Simulation summary

| Formula | Space group | System | Theory | Remark | Result |
|---|---|---|---|---|---|
| Be-doped AlP (F-43m, 7.6×10²⁰ cm⁻³, 3.12% of Al sites substituted) | - | periodic array of neutral dopants, at the undoped r2SCAN lattice, no spin-orbit coupling | TASK on r2SCAN geometries | the same calculation in HSE06 missed its lab check | computed Eg(doped) − Eg(undoped), taken between host-like band edges -0.023 eV |
| zinc-blende InAs | F-43m | H on As's site, neutral, H relaxed off the site, like an interstitial beside a vacancy | HSE06 (partly with r2SCAN force constants) + T-matrix and Boltzmann transport | the same calculation in r2SCAN missed its lab check; from a small supercell, whose images affect the defect strongly | lattice thermal conductivity (LTC) with 1 × 10^17 defects/cm^3 at T = 300 K 27.1 W/(m·K); κL at 300 K with 1 × 10¹⁸ defects/cm³ 26.2 W/(m·K); lattice thermal conductivity at 300 K for a defect concentration of 1 × 10¹⁹ cm⁻³ 20.8 W/(m·K); lattice thermal conductivity (LTC) with 1 × 10^20 defects/cm^3 at T = 300 K 10.5 W/(m·K); lattice thermal conductivity at 300 K for a defect concentration of 1 × 10²¹ cm⁻³ 4.21 W/(m·K) |
| oxygen diffusion along the CSL heterointerface of Ir(111) and Ta-terminated TaN(0001) in the WC structure | - | matched at 16:13 surface cells, rotated by 13.9°, TaN strained by 2.7% and 2.7% | DFT (PBEsol) | the same calculation in r2SCAN missed its lab check; an idealized interface | energy of O in the substitutional position above its ground-state configuration there 1.44 eV; relative energy of interstitial O, referenced to the most stable O state there 0.00 eV |
| α-cristobalite SiO2(101) slab bearing 4.9 single silanols (≡Si-OH) per square nanometer of surface | - | loss peak (mostly the bend of OH bonded to Hf and Si) in the infrared difference spectrum (after less before, reacting groups only, field normal to the surface, 20 cm-1 line width) of the step O-HfBr3* + H2S → O-HfBr2(SH)* + HBr (earlier: HfBr4 binds at O-H and loses Br as HBr), 1.6 nm² cell | r2SCAN+rVV10 | not checked against measurements; the product may have lower forms | magnitude of the negative IR difference peak per cell, as the intensity of one line of equal height 99 km/mol |
| transition state for anionic OH⁻ cleavage of the Al-O bond in the Al2O3 model cluster AlCl2(H2O)-OAl(OH)2(H2O), in aqueous solution | - | 3 further explicit waters, etchant at 1 mol/L, hydrolysis; at this point: Al-O breaks | ωB97M-V/SMD//B3LYP-D4 | - | WBI of the Al–O bond to the leaving group 0.13; IAO charge on the central Al atom 1.21 e; net atomic charge of the leaving O from IAO population analysis -0.93 e |
| ScF3(100) surface at a six-coordinate site | - | top Sc atom (originally bonded to 6 F) carrying 1 NMe2 (the surface has 1 F fewer), 1.62 nm² cell | r2SCAN+rVV10 | - | atoms-in-molecules (AIM) Bader charge of Sc 2.23 e; Σq_Bader over the ligands -0.58 e; distance the Sc atom is displaced outwards -0.29 Å; smallest bond length linking the scandium atom to the surface 2.01 Å; CN of Sc to the surface (remaining bonds, excluding ligands) 5 |
| non-crystalline In–Ga–Zn oxide with [In]:[Ga]:[Zn] = 1:3:6 | - | Zn atom (neighbours O at 1.91, 1.96 and 2.02 Å; H at 1.67 Å; nearest metal Zn at 2.88 Å; 1.67 Å from the defect) at an O vacancy with one H 2.4 Å away (charge -1; as H on metal; the missing O was bonded to 2 In, 1 Ga and 1 Zn; the metals nearest to the vacant site are In at 1.7 Å, Ga at 1.9 Å, Zn at 2.3 Å, In at 2.6 Å and Zn at 3.4 Å) | LAK ΔSCF on r2SCAN geometries | not checked against measurements; a learned potential made the glass; it may ionize in a larger cell; metals trap two of the electrons, and in HSE06 such forms are almost never as stable as charge +1; without the cell's charged background, about 0.2 eV higher per unit of positive charge | zinc 2p core-level binding energy minus its mean value in the film without defects -0.24 eV |
| antipolar orthorhombic (Pbca) HfO2 with Y on 6.25% of the cation sites and compensating vacancies on 1.56% of the O sites | - | clamped to the polar phase's (111) plane at +2% biaxial strain, in its own lowest orientation, one quasi-random Hf30Y2O63 cell | HSE06 on r2SCAN+rVV10 geometries | not checked against measurements | highest occupied level relative to that of the polar Pca2_1 film, aligned at the anions -0.09 eV; lowest unoccupied level relative to that of the polar Pca21 film, aligned at the anions 0.47 eV |
| monoclinic ZrO2 | - | Pd incorporated on the Zr sublattice, net spin 1 μB at charge -1 and 0 μB at charge -2, in a metastable form at charge -2 | r2SCAN meta-GGA | a lower electronic state was found; this method missed its lab check | (2-/-) CTL above the VBM 2.69 eV; (2-/-) CTL below the CBM 1.46 eV |
| reaction CH3OH* → CH3* + OH* on Ir(111) precovered with 1.9 hfac per nm² | - | 1.61 nm² cell, hfac: hexafluoroacetylacetonate | rev-vdW-DF2 | - | breaking C-O bond distance at the TS 2.00 Å; magnitude of the imaginary frequency at the transition state in the rigid-slab approximation 595 cm⁻¹; q_ads(TS), net Bader charge 0.04 e; ZPE correction to Ea,fwd -0.13 eV |
| SiHCl3 adsorbed on Si-terminated CoSi2(111) precovered with 3.4 acac per nm² | - | 1.49 nm² cell, acac: acetylacetonate | rev-vdW-DF2 | the layer rearranges into a lower form than its reference; the layer has a lower arrangement that the search missed | total net Bader charge summed over the adsorbate atoms 0.00 e; change in work function due to adsorption -0.12 eV; highest-frequency harmonic mode of the adsorbate 2232 cm⁻¹ |
| HfZrO4 | Pc | Ti on Hf's site next to interstitial H, polar orthorhombic phase, Hf and Zr in alternate (001) planes, charge -2, spin 1/2, about C1 symmetry, nucleus: Hf with 1 H at 1.98 Å and 7 O at 2.06 to 2.49 Å, 3.61 Å from the atom with the most spin | r2SCAN on HSE06 geometries | - | spin-up minus spin-down electron count in the atom's Voronoi cell 0.002 electrons |